Q: What does HSE06@PBE give for Cs2SeBr6 (space group Fm-3m) ((001) plane strained biaxially by +1%, remaining dimensions unchanged)?
A: The calculated direct band gap is 2.896 eV.

Task: estimate the PBEsol result for La2NiGeO6 (space group P4/mmm).
Answer: atomic volume 11.3 Å3/atom

Q: What does EAM (force field) give for WMo6 (space group Fmmm) (+2.25% biaxial strain in the (001) plane)?
A: The atomic volume is 16.1 Å3/atom.

Q: What does PET-OMat-S (machine-learned potential) give for Sr2ZrTiO6 (space group P4/mmm) (P = 5 GPa) (remark: without LO-TO splitting)?
A: The highest optical phonon frequency at Γ is 833 cm-1.